crystal; functional; remark; result
Ru(0001)-supported Pt₃Ge with an applied strain of −2% at 150 °C; RPBE; -; lowest exchange energy with the second layer 1.15 eV
aluminum-doped GeO₂ with a dopant concentration of 10^15.6 cm⁻³, grown at 1000 °C with anion share 1 and a hydrogen partial pressure of 10^0 bar; VASP (PBEsol with hybrid band edges); hydrogen from H2 or its compound with the anion, whichever gives it the lower chemical potential; acceptor level 0.313 eV